DFT results

CdHgS2 [P-4m2] by r²SCAN -> mean atomic volume 25.8 Å³/atom
palladium [#225] by PBEsol -> bulk modulus K 205 GPa [experimental value: bulk modulus = 180 GPa (fcc)]
O2PbSeZr [#123], 7.5 GPa by PBEsol -> lowest zone-center optical phonon frequency (negative if imaginary) -220.0 cm^-1
Ba2O6TiZr [#123], -1.5% strain applied along the [001] axis by PBE -> E_strained − E_unstrained 2.608 meV atom⁻¹, longitudinal stress in uniaxial tension (+) or compression (−) -3.973 GPa
ordered AlP0.75As0.25 [#38] by MACE-MPA-0 (machine-learned potential) -> mean atomic volume 21.3 Å³/atom
C3Si2Ta [#156] by AM05 (remark: doubtful: it includes the strain energy of another functional's geometry) -> ΔE_f -0.04 eV/atom
C2CrNb [#166] by AM05 -> magnetization M 0.39 μB per atom
BaOSSr [#160] by PBE -> calculated band-gap energy 2.22 eV
K3TaO8 [I-42m], -1.5% biaxial strain in the (001) plane by LDA (remark: doubtful) -> hole effective mass m_h* harmonically averaged over directions 3.406 mₑ
AlLa3 [#221] by PBEsol -> bulk modulus K 44 GPa
BaCaO6Ti2 [#38] by RPBE -> ΔE_f -2.92 eV/atom
In3AlO6 [R3], +1.6% biaxial strain in the (0001) plane, other dimensions held by RPBE -> calculated direct gap E_g,dir 1.927 eV
CdEuP2Zn [#156] by PW91 -> highest spin moment of any atom 6.732 μ_B
NaW2S4 [P2/m] by r²SCAN -> calculated band-gap energy 0.00 eV
F3La4N3 [#10], biaxially strained by -4.5% in the (001) plane by PET-MAD-S 1.6 (machine-learned potential) -> mean atomic volume 17.1 Å³/atom
hexagonal boron nitride by r²SCAN+rVV10 (remark: doubtful) -> hole effective mass m_h* harmonically averaged over directions 1.202 mₑ